compound & symmetry & functional & L* & CIELAB a* & b* coordinate in CIELAB colour space & C* value in CIELAB color space \\
\hline
Sc$_4$BiP$_3$ & P6$_3$/mmc & r²SCAN & 71 & 0.00 & 2 & 2 \\
YCuGa & P$\bar{6}$m2 & r²SCAN & 79 & -4 & 23 & 23 \\
SrZnGa & Imm2 & r²SCAN & 82 & -2 & 6 & 6 \\
C$_6$HN$_2$OS$_4$ & Fdd2 & r2SCAN+rVV10 & 56 & 21 & 16 & 27 \\
TaCrPt$_2$ & P4/mmm & r²SCAN & 79 & -1 & 0.00 & 1 \\
ZrNb4Ru5 & P4/mmm & r²SCAN & 79 & 0.00 & -6 & 6 \\
ScAl2 & P63/mmc & r²SCAN & 83 & -2 & 6 & 6 \\
Mo4SnGeC2 & P-6m2 & r²SCAN & 79 & 4 & 9 & 9 \\
MgAu6Sb & P4/mmm & r²SCAN & 86 & 3 & 7 & 7 \\
Sc$_2$Mg$_2$PdPt$_2$Zn & P$\bar{4}$m2 & r²SCAN & 78 & 11 & 17 & 20 \\
YCuAg$_2$ & Cmcm & r²SCAN & 78 & 2 & 5 & 5 \\
ScGa$_5$Al & P4/mmm & r²SCAN & 88 & 2 & 5 & 5 \\
Pd$_6$PtBi & P4/mmm & r²SCAN & 82 & 1 & 2 & 2 \\
Sc3HgO & Pm-3m & r²SCAN & 82 & -3 & 8 & 8 \\
Ta3IrAl2C & Fd-3m & r²SCAN & 77 & 4 & 0.00 & 4 \\
Mn$_2$FeAl & Pmmm & r²SCAN & 80 & 1 & 3 & 3 \\
Y3Sb2Se & Immm & r2SCAN+rVV10 & 65 & -3 & -3 & 4 \\
Sc$_6$NiSe$_2$ & P$\bar{6}$2m & r²SCAN & 74 & 2 & 5 & 5 \\
SrSc$_2$Pd$_9$ & R$\bar{3}$m & r²SCAN & 80 & 2 & 3 & 4 \\
Ag3SiS4 & Pmn21 & r²SCAN & 41 & 0.00 & -10 & 11 \\
SrCuOSe & P63mc & r²SCAN & 50 & 23 & 25 & 34 \\
CaPdGaGe$_2$ & I4mm & r²SCAN & 79 & 10 & 6 & 12 \\
Sc$_5$MgGa$_4$ & P4/mmm & r²SCAN & 81 & -1 & 2 & 2 \\
Hf$_3$PtCu$_2$ & P$\bar{3}$m1 & r²SCAN & 77 & -2 & 12 & 12 \\
CaAu$_4$Al$_4$ & P4$_2$/nmc & r²SCAN & 84 & 1 & 5 & 5 \\
LaPt$_2$GeSb & P2$_1$/m & r²SCAN & 72 & 2 & -1 & 2 \\
CaPd3Si2 & P6/mmm & r²SCAN & 76 & 4 & 8 & 9 \\
Ba2PtZn3Sn4 & P-4m2 & r²SCAN & 80 & -3 & 4 & 5 \\
YHf$_2$Ga$_4$ & I4/mmm & r²SCAN & 74 & -2 & -3 & 4 \\
Sc$_4$CuGaAl$_2$ & R$\bar{3}$m & r²SCAN & 78 & 1 & 5 & 5 \\
HfV$_5$Mo$_6$ & Immm & r²SCAN & 82 & -2 & 4 & 4 \\
YCu$_2$S$_3$ & C2/m & r²SCAN & 54 & -4 & -4 & 6 \\